Computed values

Fe<sub>2</sub>Co<sub>2</sub>Ni (R-3m, #166)
functional: DFT (r2SCAN)
volume per atom: 11 A^3/atom